DFT results

CdBe3STe3 (R3m, no. 160)
functional: r²SCAN
lowest q = 0 optical phonon frequency ν_opt (minus sign if imaginary): 71.04 cm⁻¹

Mg5CdS2Se2Te2 (P1), on the lattice of Mg5ZnS2Se2Te2
functional: PET-OMAD-S (machine-learned potential)
lowest q = 0 optical phonon frequency ν_opt (minus sign if imaginary): 36.00 cm⁻¹

tin(IV) oxide (C2/m, no. 12)
functional: AM05
lowest q = 0 optical phonon frequency ν_opt (minus sign if imaginary): 84.83 cm⁻¹

LaAgOSe (P4/nmm), +1% uniaxial strain along [001]
functional: vdW-DF2
lowest q = 0 optical phonon frequency ν_opt (minus sign if imaginary): 13.02 cm⁻¹

AlGa2NO7 (Cm, no. 8)
functional: SevenNet-0 (machine-learned potential)
lowest q = 0 optical phonon frequency ν_opt (minus sign if imaginary): -112.8 cm⁻¹

In6PAs3Sb2 (P-4m2, no. 115)
functional: r²SCAN
lowest q = 0 optical phonon frequency ν_opt (minus sign if imaginary): 34.78 cm⁻¹
κl,avg (300 K): 12.24 W/(m·K)
lattice thermal conductivity perpendicular to the c axis at 300 K: 13.51 W/(m·K)
lattice thermal conductivity in the c direction at 300 K: 9.714 W/(m·K)
Tr(κL)/3 at 300 K with zero isotopic mass variance: 12.28 W/(m·K)

Nb5VMo2 (C2, no. 5), uniaxially strained by -3% along [100]
functional: r²SCAN
lowest q = 0 optical phonon frequency ν_opt (minus sign if imaginary): 152.7 cm⁻¹

LiPd2Au9 (P-3m1)
functional: r²SCAN
lowest q = 0 optical phonon frequency ν_opt (minus sign if imaginary): 46.10 cm⁻¹

LaIrGe3 (I4mm)
functional: N12
lowest q = 0 optical phonon frequency ν_opt (minus sign if imaginary): 98.43 cm⁻¹

NbSe (P63/mmc)
functional: LDA
lowest q = 0 optical phonon frequency ν_opt (minus sign if imaginary): 141.7 cm⁻¹

Na2LiTlI4 (Cmmm, no. 65), +0.5% (010) biaxial strain
functional: r²SCAN
lowest q = 0 optical phonon frequency ν_opt (minus sign if imaginary): 33.49 cm⁻¹
average high-frequency dielectric constant: 3.870
long-wavelength refractive index n∞ averaged over polarisation directions: 1.967

Ga3AlP3Sb (Amm2, no. 38)
functional: GFN1-xTB (tight binding)
lowest q = 0 optical phonon frequency ν_opt (minus sign if imaginary): 35.73 cm⁻¹

Ga2AlBN4 (P-42m, no. 111)
functional: LDA
lowest q = 0 optical phonon frequency ν_opt (minus sign if imaginary): 205.0 cm⁻¹

MgCd5ZnTe7 (R3m, no. 160)
functional: r²SCAN
lowest q = 0 optical phonon frequency ν_opt (minus sign if imaginary): 16.99 cm⁻¹

MgSe2 (R-3m, no. 166), +2.4% (0001) biaxial strain
functional: LDA
lowest q = 0 optical phonon frequency ν_opt (minus sign if imaginary): 79.22 cm⁻¹

Al2Ga4As3Sb3 (P3m1, no. 156)
functional: r²SCAN
lowest q = 0 optical phonon frequency ν_opt (minus sign if imaginary): 33.32 cm⁻¹
κl,avg (300 K): 24.01 W/(m·K)
lattice thermal conductivity perpendicular to the c axis at 300 K: 28.25 W/(m·K)
Tr(κL)/3 at 300 K with zero isotopic mass variance: 24.45 W/(m·K)

MnCoNiZn (F-43m)
functional: PET-OMat-S (machine-learned potential)
lowest q = 0 optical phonon frequency ν_opt (minus sign if imaginary): 213.4 cm⁻¹

MgLaY (I4mm)
functional: GGA-PBEsol
lowest q = 0 optical phonon frequency ν_opt (minus sign if imaginary): 60.92 cm⁻¹

SnHf2S2Se4 (C2)
functional: HSE06+D3(BJ)
lowest q = 0 optical phonon frequency ν_opt (minus sign if imaginary): 45.03 cm⁻¹

K5H4F (Immm, no. 71)
functional: GGA-PBEsol
lowest q = 0 optical phonon frequency ν_opt (minus sign if imaginary): 74.60 cm⁻¹
average high-frequency dielectric constant: 2.662
long-wavelength refractive index n∞ averaged over polarisation directions: 1.631

TiMnRhPb (F-43m, no. 216)
functional: PET-OMat-S (machine-learned potential)
lowest q = 0 optical phonon frequency ν_opt (minus sign if imaginary): 171.7 cm⁻¹

Ba4As2HBr (R-3m, no. 166), +3% biaxial strain in (0001), no Poisson relaxation
functional: GGA-PBEsol
lowest q = 0 optical phonon frequency ν_opt (minus sign if imaginary): 32.42 cm⁻¹

Ti2SSe3 (Pm, no. 6), uniaxially strained by +3% along [100]
functional: r2SCAN+D3(BJ)
lowest q = 0 optical phonon frequency ν_opt (minus sign if imaginary): -66.19 cm⁻¹

Pb2Sn2SSe3 (Pmm2, no. 25), +1.5% strain along [010], no Poisson relaxation
functional: PET-OMat-S (machine-learned potential)
lowest q = 0 optical phonon frequency ν_opt (minus sign if imaginary): -98.07 cm⁻¹